GW (G₀W₀@PBE) run on BaBr2 (space group Fm-3m), constrained to the BaCl2 lattice finished: computed min. direct gap = 6.898 eV